Computed values

r²SCAN predicts that the (10-11) face of Sn6Nb6Y (space group No. 191) has a surface energy of 1.59 J/m².